DFT results

[derived from r2SCAN and from the RPA on formation and cohesion (on r2SCAN's orbitals)] VP (I41md): abs(ΔEf(RPA) − ΔEf(DFT)) = 0.04 eV/atom